| Compound | Space group | System | Method | Work function [eV] |
|---|---|---|---|---|
| Ti2PdSi2 | No. 127 | (100) slab, 6.2 Å thick | r2SCAN | 3.78 |
| BaCa4Zn | No. 123 | (110) slab, 5.4 Å thick | r2SCAN | 2.61 |
| MgGa2 | No. 139 | (110) slab, 10.7 Å thick | r2SCAN | 3.78 |
| Ca | - | (0001) film, about 13 Å thick, with Cd for the outermost Ca | HISS+SOC | 3.49 |
| BaMg2Si2 | No. 139 | (100) slab, 11.5 Å thick | vdW-DF-cx | 2.67 |
| TaAu | - | film with its surfaces parallel to the (101) planes, ~12 Å thick ({111} of the parent cubic lattice), outermost Ta replaced by Nb | r2SCAN | 4.54 |
| Sc3Pt2Ga3 | P-62m | (10-10) surface, 6.1 Å film | PBEsol | 3.58 |
| LaY4Al5 | No. 123 | (101) slab, 10.6 Å thick | HSE03+SOC | 3.37 |